First-principles data

At the PBEsol level, Hf2TiN (space group P63/mmc) shows a formation energy of -0.91 eV per atom.